{"formula": "gas-phase dissociation InMe(NMe2) → In(NMe2) + CH3", "xc": "PBE0-D3(BJ)//ωB97X-D3(BJ)", "remark": "not checked against measurements", "bond dissociation energy (BDE) at 0 K [eV]": 0.81}